the reaction in water in which HF, acting with acetic acid, cleaves the Si–O bond of a Si(OSiH<sub>3</sub>)<sub>2</sub>F-OSiH<sub>3</sub> cluster used to model SiO<sub>2</sub> (3 further explicit waters, etchant at 1 mol/L, its parts already together, an alternative to the lowest path found, associative path) was studied in PBE0-D3(BJ)/SMD//B3LYP-D4 (remark: this method missed its lab check), where its activation free energy at 25 °C (largest rise from the reactants or any earlier minimum) equals 57.3 kJ mol⁻¹.
Within r²SCAN on r²SCAN+rVV10 geometries, a C atom (in C7H11NZr; bonded to 3 H and N; one of 2 alike) of the adsorbed product of the step O-Zr(C5H5)(NMe2)2* + H → O-Zr(C5H5)(NMe2)* + HNMe2 (earlier: ZrCp(NMe2)3 binds at O-H and loses NMe2 as HNMe2) on α-cristobalite SiO2(101) with 4.9 single silanols per nm² (coverage 0.61 per nm²) (remark: the product may have lower forms) is found to have a Bader charge on C in the ground state of 0.34 e, a Bader charge of C with the core hole (hole charge included) of -0.76 e and a core-hole-induced increase in the adsorbate's Bader electron count (overestimates CT) of 0.10.
A freestanding 0.74-nm-thick (11-20)-oriented thin film of Co in No. 194 (6 atomic layers) was studied in GGA-PBEsol (remark: not checked against measurements), where its per-atom excess energy E<sub>exc</sub> vs. bulk (0 K) equals 0.517 eV atom⁻¹ and its effective surface energy γ<sub>eff</sub> at 0 K (excess energy per nominal area) equals 2.95 J/m^2.
Within r²SCAN, interstitial Li in diamond cubic Si in Fd-3m (in its lowest form at each charge) is found to have a relaxation volume of the defect with charge +1, electron chemical potential at the VBM of 6.4 Å3, a ΔV<sub>rel</sub> (q = +1, E<sub>F</sub> = E<sub>C</sub>) of 3.6 Å3, a rate of change of the formation energy with equibiaxial tensile strain in (001), charge +1, Fermi level at the top of the valence band of -49 meV/% and a strain derivative of the defect formation energy under uniaxial tension along [110], charge state +1, Fermi level at the VBM of -23 meV/%.